{"compound": "Zr2NbGe2", "space_group": "P4/mbm", "method": "DFT-r2SCAN", "bulk resistivity times mean free path along the axis where the product is largest [×10⁻¹⁶ Ω m²]": 22.7}
{"compound": "LaAg10Zn2", "space_group": "Fmmm", "method": "DFT-r2SCAN", "bulk resistivity times mean free path along the axis where the product is largest [×10⁻¹⁶ Ω m²]": 19.5}
{"compound": "6H-CaAlSi", "space_group": "P6_3/mmc", "method": "DFT-r2SCAN", "bulk resistivity times mean free path along the axis where the product is largest [×10⁻¹⁶ Ω m²]": 58.2}
{"compound": "LuPd2Ge", "space_group": "Pnma", "method": "DFT-r2SCAN", "bulk resistivity times mean free path along the axis where the product is largest [×10⁻¹⁶ Ω m²]": 43.0}
{"compound": "Y2Ir3PdSi4", "space_group": "P-4m2", "method": "DFT-r2SCAN", "bulk resistivity times mean free path along the axis where the product is largest [×10⁻¹⁶ Ω m²]": 47.7}
{"compound": "Rh5Zn4Ge", "space_group": "P4/mmm", "method": "DFT-r2SCAN", "bulk resistivity times mean free path along the axis where the product is largest [×10⁻¹⁶ Ω m²]": 24.1}
{"compound": "Y2MnRh3Ge4", "space_group": "P-4m2", "method": "DFT-r2SCAN", "bulk resistivity times mean free path along the axis where the product is largest [×10⁻¹⁶ Ω m²]": 66.0}
{"compound": "Hf2MoCr3", "space_group": "R-3m", "method": "DFT-r2SCAN", "bulk resistivity times mean free path along the axis where the product is largest [×10⁻¹⁶ Ω m²]": 26.0}
{"compound": "YNiBi2", "space_group": "P4/nmm", "method": "DFT-r2SCAN", "bulk resistivity times mean free path along the axis where the product is largest [×10⁻¹⁶ Ω m²]": 35.7}
{"compound": "Co3Ir2", "space_group": "C2/m", "method": "DFT-r2SCAN", "bulk resistivity times mean free path along the axis where the product is largest [×10⁻¹⁶ Ω m²]": 8.05, "transport spin polarization [%]": -17}
{"compound": "Sc2Rh3In", "space_group": "P-3m1", "method": "DFT-r2SCAN", "bulk resistivity times mean free path along the axis where the product is largest [×10⁻¹⁶ Ω m²]": 50.1}
{"compound": "Ti4Mo3Ni", "space_group": "Pmmm", "method": "DFT-r2SCAN", "bulk resistivity times mean free path along the axis where the product is largest [×10⁻¹⁶ Ω m²]": 12.1}
{"compound": "ScTi2SnC", "space_group": "P4/mmm", "method": "DFT-r2SCAN", "bulk resistivity times mean free path along the axis where the product is largest [×10⁻¹⁶ Ω m²]": 31.9, "transport spin polarization [%]": -13}
{"compound": "BaRu2Ge2", "space_group": "I4/mmm", "method": "DFT-r2SCAN", "bulk resistivity times mean free path along the axis where the product is largest [×10⁻¹⁶ Ω m²]": 32.7}
{"compound": "Sc2ZnSi2", "space_group": "C2/m", "method": "DFT-r2SCAN", "bulk resistivity times mean free path along the axis where the product is largest [×10⁻¹⁶ Ω m²]": 29.7}
{"compound": "Nb6FePd", "space_group": "I4/mmm", "method": "DFT-r2SCAN", "bulk resistivity times mean free path along the axis where the product is largest [×10⁻¹⁶ Ω m²]": 16.0}
{"compound": "Hf6FeSi2", "space_group": "P-62m", "method": "DFT-r2SCAN", "bulk resistivity times mean free path along the axis where the product is largest [×10⁻¹⁶ Ω m²]": 27.7, "transport spin polarization [%]": 20}
{"compound": "Ti2Pd9Au", "space_group": "P4/mmm", "method": "DFT-r2SCAN", "bulk resistivity times mean free path along the axis where the product is largest [×10⁻¹⁶ Ω m²]": 33.8}
{"compound": "YAgAs2", "space_group": "I4/mmm", "method": "DFT-r2SCAN", "bulk resistivity times mean free path along the axis where the product is largest [×10⁻¹⁶ Ω m²]": 251}
{"compound": "Li2NiSi3", "space_group": "P6_3/mmc", "method": "DFT-r2SCAN", "bulk resistivity times mean free path along the axis where the product is largest [×10⁻¹⁶ Ω m²]": 34.2}
{"compound": "La2Pd5Ga4", "space_group": "Fmmm", "method": "DFT-r2SCAN", "bulk resistivity times mean free path along the axis where the product is largest [×10⁻¹⁶ Ω m²]": 23.7}
{"compound": "BaCuMgSe3", "space_group": "Cmcm", "method": "DFT-r2SCAN", "bulk resistivity times mean free path along the axis where the product is largest [×10⁻¹⁶ Ω m²]": 61.7}
{"compound": "Sr2Cu6Sb5", "space_group": "I4/mmm", "method": "DFT-r2SCAN", "bulk resistivity times mean free path along the axis where the product is largest [×10⁻¹⁶ Ω m²]": 44.9}
{"compound": "Sc6SiTe3Se2", "space_group": "C2/m", "method": "DFT-r2SCAN", "bulk resistivity times mean free path along the axis where the product is largest [×10⁻¹⁶ Ω m²]": 41.4}
{"compound": "Ir2CuZn3", "space_group": "Cmmm", "method": "DFT-r2SCAN", "bulk resistivity times mean free path along the axis where the product is largest [×10⁻¹⁶ Ω m²]": 22.8}
{"compound": "YAuGe", "space_group": "P63mc", "method": "DFT-r2SCAN", "bulk resistivity times mean free path along the axis where the product is largest [×10⁻¹⁶ Ω m²]": 295}
{"compound": "Sc4MgZr", "space_group": "C2/m", "method": "DFT-r2SCAN", "bulk resistivity times mean free path along the axis where the product is largest [×10⁻¹⁶ Ω m²]": 34.1}
{"compound": "Ba3In2Ga2Ge4", "space_group": "P-3m1", "method": "DFT-r2SCAN", "bulk resistivity times mean free path along the axis where the product is largest [×10⁻¹⁶ Ω m²]": 93.5}
{"compound": "Y2AuSn2", "space_group": "C2/m", "method": "DFT-r2SCAN", "bulk resistivity times mean free path along the axis where the product is largest [×10⁻¹⁶ Ω m²]": 32.7, "transport spin polarization [%]": 7}
{"compound": "Pd8AuIn2", "space_group": "C2/m", "method": "DFT-r2SCAN", "bulk resistivity times mean free path along the axis where the product is largest [×10⁻¹⁶ Ω m²]": 16.5}
{"compound": "zinc silicon arsenide", "space_group": "R3m", "method": "DFT-r2SCAN", "bulk resistivity times mean free path along the axis where the product is largest [×10⁻¹⁶ Ω m²]": 226}
{"compound": "SrRhIrGa2", "space_group": "I-4m2", "method": "DFT-r2SCAN", "bulk resistivity times mean free path along the axis where the product is largest [×10⁻¹⁶ Ω m²]": 55.0}